Calculated properties

Within rVV10+U, LaMnO6Sb [No. 149] (+2% biaxial strain in the (0001) plane) is found to have an average volume per atom of 14 Å3/atom.
Within HSE06 hybrid DFT, Cu2IrMn3Si6 [No. 12] is found to have an average volume per atom of 11 Å3/atom.
Within DFT-LDA, AsPd5Pt [No. 123] (+1.5% biaxial strain in the (001) plane) is found to have an average volume per atom of 15 Å3/atom.
CoMgRhZr [No. 111] was studied in r2SCAN meta-GGA, where its average volume per atom equals 15 Å3/atom.
Within MACE-MPA-0 (machine-learned potential), Hf3Ta2CrN6 [P3m1] is found to have an average volume per atom of 11 Å3/atom.
GaAl4As2Sb3 [I-4m2] (-1% biaxial strain in the (001) plane) was studied in HSE06 hybrid DFT, where its average volume per atom equals 26 Å3/atom.
PbRhSc3SiY3 [No. 174] was studied in vdW-DF3-opt2, where its average volume per atom equals 23 Å3/atom.
Within HISS, IrGe4 [P3121] (-1.5% biaxial strain in the (0001) plane) is found to have an average volume per atom of 17 Å3/atom.